Simulation summary

| crystal | space group | case | method | result |
|---|---|---|---|---|
| Mg4KAs3 | P4/mmm | - | PET-OMat-S (machine-learned potential) | elastic stiffness constant C44 0.89 GPa; Voigt-Reuss-Hill Poisson ratio ν_VRH 0.334 |
| PtTa4Ti5 | P4/mmm | - | EAM (force field) | elastic stiffness constant C44 85.35 GPa; Voigt-Reuss-Hill Poisson ratio ν_VRH 0.360; polycrystalline longitudinal elastic wave velocity vl 4.488 km s⁻¹; transverse sound velocity vt of the polycrystalline aggregate 2.101 km s⁻¹; elastic Debye temperature θD 270.8 K |
| LaAgSe2 | R-3m | - | MACE-MPA-0 (machine-learned potential) | elastic stiffness constant C44 10.80 GPa; Voigt-Reuss-Hill Poisson ratio ν_VRH 0.360; polycrystalline longitudinal elastic wave velocity vl 3.335 km s⁻¹; transverse sound velocity vt of the polycrystalline aggregate 1.560 km s⁻¹; elastic Debye temperature θD 175.6 K |
| SnCoCd2 | P6_3/mmc | - | SevenNet-l3i5 (machine-learned potential) | elastic stiffness constant C44 14.48 GPa; Voigt-Reuss-Hill Poisson ratio ν_VRH 0.406; polycrystalline longitudinal elastic wave velocity vl 3.318 km s⁻¹; transverse sound velocity vt of the polycrystalline aggregate 1.321 km s⁻¹; elastic Debye temperature θD 167.1 K |
| TaTi5Pt2 | P-4m2 | on the lattice of TaTi5Fe2 | PET-OMat-S (machine-learned potential) | elastic stiffness constant C44 77.49 GPa; Voigt-Reuss-Hill Poisson ratio ν_VRH 0.322; polycrystalline longitudinal elastic wave velocity vl 5.556 km s⁻¹; transverse sound velocity vt of the polycrystalline aggregate 2.850 km s⁻¹; elastic Debye temperature θD 384.8 K |
| SrMg2InGe | I4mm | - | PET-MAD-S 1.6 (machine-learned potential) | elastic stiffness constant C44 34.79 GPa; Voigt-Reuss-Hill Poisson ratio ν_VRH 0.217; polycrystalline longitudinal elastic wave velocity vl 4.353 km s⁻¹; transverse sound velocity vt of the polycrystalline aggregate 2.617 km s⁻¹; elastic Debye temperature θD 292.7 K |
| Ta3HfSi2C6 | P3m1 | - | PET-OMAD-S (machine-learned potential) | elastic stiffness constant C44 50.26 GPa; Voigt-Reuss-Hill Poisson ratio ν_VRH 0.335; polycrystalline longitudinal elastic wave velocity vl 5.740 km s⁻¹; transverse sound velocity vt of the polycrystalline aggregate 2.857 km s⁻¹; elastic Debye temperature θD 405.3 K |
| Ga3BP2Sb2 | Cm | - | SevenNet-l3i5 (machine-learned potential) | elastic stiffness constant C44 22.78 GPa; Voigt-Reuss-Hill Poisson ratio ν_VRH 0.310; Vickers hardness (empirical model) 4.247 GPa; polycrystalline longitudinal elastic wave velocity vl 4.542 km s⁻¹; transverse sound velocity vt of the polycrystalline aggregate 2.384 km s⁻¹; elastic Debye temperature θD 283.1 K |
| CrSO6 | P4/mmm | - | CHGNet 0.3.0 (machine-learned potential) | elastic stiffness constant C44 17.65 GPa; Voigt-Reuss-Hill Poisson ratio ν_VRH 0.265 |
| ordered Sn0.5Ge0.125Si0.375 | P3m1 | - | MACE-MPA-0 (machine-learned potential) | elastic stiffness constant C44 26.17 GPa; Voigt-Reuss-Hill Poisson ratio ν_VRH 0.322; Vickers hardness (empirical model) 3.309 GPa; polycrystalline longitudinal elastic wave velocity vl 4.207 km s⁻¹; transverse sound velocity vt of the polycrystalline aggregate 2.155 km s⁻¹; elastic Debye temperature θD 237.3 K |
| NiPt12Re3 | P4/mmm | - | PET-OMat-S (machine-learned potential) | elastic stiffness constant C44 105.1 GPa; Voigt-Reuss-Hill Poisson ratio ν_VRH 0.347; polycrystalline longitudinal elastic wave velocity vl 4.227 km s⁻¹; transverse sound velocity vt of the polycrystalline aggregate 2.045 km s⁻¹; elastic Debye temperature θD 276.1 K |
| BiSc2LiO6 | R3 | ordering with R3 symmetry, 12% of pairs unlike | MACE-MPA-0 (machine-learned potential) | elastic stiffness constant C44 29.91 GPa; maximum zone-centre vibrational frequency of the computational cell 678.4 1/cm; relative energy vs. the R3 ordering with 100% heteroatomic pairs 48.81 meV atom⁻¹; Voigt-Reuss-Hill Poisson ratio ν_VRH 0.306; polycrystalline longitudinal elastic wave velocity vl 5.164 km s⁻¹; transverse sound velocity vt of the polycrystalline aggregate 2.732 km s⁻¹ |
| V2NbZrGe2 | P4mm | - | PET-OMat-S (machine-learned potential) | elastic stiffness constant C44 88.78 GPa; Voigt-Reuss-Hill Poisson ratio ν_VRH 0.349 |
| Y2MnCo3 | R-3m | - | PET-OMat-S (machine-learned potential) | elastic stiffness constant C44 31.73 GPa; Voigt-Reuss-Hill Poisson ratio ν_VRH 0.331; polycrystalline longitudinal elastic wave velocity vl 4.602 km s⁻¹; transverse sound velocity vt of the polycrystalline aggregate 2.314 km s⁻¹; elastic Debye temperature θD 309.8 K |
| Cr6ZrGe6 | P6/mmm | - | PET-OMat-S (machine-learned potential) | elastic stiffness constant C44 103.3 GPa; Voigt-Reuss-Hill Poisson ratio ν_VRH 0.235; polycrystalline longitudinal elastic wave velocity vl 6.220 km s⁻¹; transverse sound velocity vt of the polycrystalline aggregate 3.660 km s⁻¹; elastic Debye temperature θD 500.3 K |
| Al3AgNiPtZr3 | P-6 | - | MACE-MPA-0 (machine-learned potential) | elastic stiffness constant C44 67.96 GPa; Voigt-Reuss-Hill Poisson ratio ν_VRH 0.349; polycrystalline longitudinal elastic wave velocity vl 4.952 km s⁻¹; transverse sound velocity vt of the polycrystalline aggregate 2.384 km s⁻¹; elastic Debye temperature θD 306.6 K |
| Cu4Ti3Co | P4mm | - | MACE-MPA-0 (machine-learned potential) | elastic stiffness constant C44 70.65 GPa; Voigt-Reuss-Hill Poisson ratio ν_VRH 0.374 |
| Mg2Hg3Zn2Se7 | R3m | - | SevenNet-0 (machine-learned potential) | elastic stiffness constant C44 10.01 GPa; Voigt-Reuss-Hill Poisson ratio ν_VRH 0.363; polycrystalline longitudinal elastic wave velocity vl 3.326 km s⁻¹; transverse sound velocity vt of the polycrystalline aggregate 1.541 km s⁻¹; elastic Debye temperature θD 170.9 K |
| ScYCO | R-3m | - | SevenNet-0 (machine-learned potential) | elastic stiffness constant C44 49.60 GPa; Voigt-Reuss-Hill Poisson ratio ν_VRH 0.321; polycrystalline longitudinal elastic wave velocity vl 7.035 km s⁻¹; transverse sound velocity vt of the polycrystalline aggregate 3.609 km s⁻¹; elastic Debye temperature θD 481.7 K |
| Sn2GeC | I-42d | - | SevenNet-0 (machine-learned potential) | elastic stiffness constant C44 25.72 GPa; Voigt-Reuss-Hill Poisson ratio ν_VRH 0.370; Vickers hardness (empirical model) 3.279 GPa; polycrystalline longitudinal elastic wave velocity vl 4.164 km s⁻¹; transverse sound velocity vt of the polycrystalline aggregate 1.889 km s⁻¹; elastic Debye temperature θD 226.4 K |
| Co4IrTa | F-43m | - | GGA-PBEsol | elastic stiffness constant C44 113.2 GPa; highest spin magnetic moment among all atomic sites 1.257 Bohr magnetons; magnetocrystalline anisotropy energy (positive for an easy axis) 0.000 meV atom⁻¹; magnetocrystalline anisotropy energy density (positive for an easy axis) 0.000 MJ/m³; atomic orbital magnetic moment (most magnetic element) 0.053 Bohr magnetons; Voigt-Reuss-Hill Poisson ratio ν_VRH 0.306 |
| Sc3LuO6 | R-3 | - | MACE-MPA-0 (machine-learned potential) | elastic stiffness constant C44 57.10 GPa; Voigt-Reuss-Hill Poisson ratio ν_VRH 0.264; polycrystalline longitudinal elastic wave velocity vl 6.839 km s⁻¹; transverse sound velocity vt of the polycrystalline aggregate 3.872 km s⁻¹; elastic Debye temperature θD 542.9 K |
| Cu2Ga2Sr3O5Se2 | I4/mmm | - | SevenNet-l3i5 (machine-learned potential) | elastic stiffness constant C44 35.44 GPa; Voigt-Reuss-Hill Poisson ratio ν_VRH 0.300; polycrystalline longitudinal elastic wave velocity vl 4.764 km s⁻¹; transverse sound velocity vt of the polycrystalline aggregate 2.546 km s⁻¹; elastic Debye temperature θD 339.7 K |
| BaSr2GaO4F | I4/mcm | - | SevenNet-l3i5+D3(BJ) (machine-learned potential) | elastic stiffness constant C44 58.76 GPa; Voigt-Reuss-Hill Poisson ratio ν_VRH 0.245; polycrystalline longitudinal elastic wave velocity vl 5.362 km s⁻¹; transverse sound velocity vt of the polycrystalline aggregate 3.118 km s⁻¹; elastic Debye temperature θD 414.6 K |
| CuBa2O2F2 | I4/mmm | - | SevenNet-l3i5 (machine-learned potential) | elastic stiffness constant C44 25.37 GPa; Voigt-Reuss-Hill Poisson ratio ν_VRH 0.296; polycrystalline longitudinal elastic wave velocity vl 4.599 km s⁻¹; transverse sound velocity vt of the polycrystalline aggregate 2.477 km s⁻¹; elastic Debye temperature θD 323.1 K |
| PbAlMn | P4/nmm | - | PET-OMat-S (machine-learned potential) | elastic stiffness constant C44 39.88 GPa; Voigt-Reuss-Hill Poisson ratio ν_VRH 0.202; polycrystalline longitudinal elastic wave velocity vl 3.266 km s⁻¹; transverse sound velocity vt of the polycrystalline aggregate 1.996 km s⁻¹; elastic Debye temperature θD 243.6 K |
| Y2Ta2Rh3 | R-3m | - | MACE-MPA-0 (machine-learned potential) | elastic stiffness constant C44 34.94 GPa; Voigt-Reuss-Hill Poisson ratio ν_VRH 0.304; polycrystalline longitudinal elastic wave velocity vl 3.521 km s⁻¹; transverse sound velocity vt of the polycrystalline aggregate 1.867 km s⁻¹; elastic Debye temperature θD 223.5 K |
| CoCu8 | I4/mmm | - | SevenNet-0 (machine-learned potential) | elastic stiffness constant C44 48.42 GPa; Voigt-Reuss-Hill Poisson ratio ν_VRH 0.380; polycrystalline longitudinal elastic wave velocity vl 4.614 km s⁻¹; transverse sound velocity vt of the polycrystalline aggregate 2.027 km s⁻¹; elastic Debye temperature θD 299.9 K |
| Zr4SiN5 | R-3m | - | PET-OMAD-S (machine-learned potential) | elastic stiffness constant C44 174.3 GPa; Voigt-Reuss-Hill Poisson ratio ν_VRH 0.270; polycrystalline longitudinal elastic wave velocity vl 7.769 km s⁻¹; transverse sound velocity vt of the polycrystalline aggregate 4.360 km s⁻¹; elastic Debye temperature θD 649.9 K |
| ZnPd2Ni4Nb | P-4m2 | - | MACE-MPA-0 (machine-learned potential) | elastic stiffness constant C44 96.25 GPa; Voigt-Reuss-Hill Poisson ratio ν_VRH 0.304; polycrystalline longitudinal elastic wave velocity vl 5.422 km s⁻¹; transverse sound velocity vt of the polycrystalline aggregate 2.879 km s⁻¹; elastic Debye temperature θD 405.9 K |
| SnZnK2Se4 | I-42m | - | SevenNet-0 (machine-learned potential) | elastic stiffness constant C44 4.68 GPa; Voigt-Reuss-Hill Poisson ratio ν_VRH 0.316; polycrystalline longitudinal elastic wave velocity vl 2.575 km s⁻¹; transverse sound velocity vt of the polycrystalline aggregate 1.335 km s⁻¹; elastic Debye temperature θD 145.1 K |
| LiAgTlAlS4 | I-4 | - | PET-OMat-S (machine-learned potential) | elastic stiffness constant C44 24.64 GPa; Voigt-Reuss-Hill Poisson ratio ν_VRH 0.320; polycrystalline longitudinal elastic wave velocity vl 4.003 km s⁻¹; transverse sound velocity vt of the polycrystalline aggregate 2.058 km s⁻¹; elastic Debye temperature θD 241.4 K |